Within r2SCAN ΔSCF on r2SCAN+rVV10 geometries, a Sn atom (bonded to 4 N, and to O of the surface) of intact adsorbed Sn(NMe2)4 on amorphous HfO$_{2}$ with 6.7 OH groups/nm² (surface coverage 0.84 nm⁻²) (remark: its lab check passed, but had no case like this; one small patch, and a learned potential made the glass; its calibration, in a metal, may not carry over; at best metastable, as a reacted form is lower; a bond of the surface opens) is found to have a core-level Sn 3d5/2 binding energy (from the vacuum level of the adsorbate-free surface, calibrated to one measured line) of 491.07 eV.